Calculated properties

HSE06 gives chalcopyrite magnesium silicon diphosphide a bulk modulus of 80 GPa.